Simulation summary

At the rev-vdW-DF2 level, the reaction Pt(CH3)3(Cp)* → Pt(CH2)(CH3)2(Cp)* + H* on Si-terminated PtSi(011) (axes b < a < c) precovered with 2.5 H per nm² (1.58 nm² cell) (remark: this method missed its lab check on clean surfaces' barriers) shows an intrinsic activation energy of the surface step, from the adsorbed reactant of 0.96 eV and a ΔE_TS relative to the clean surface (gas-phase reference for both) of -0.15 eV.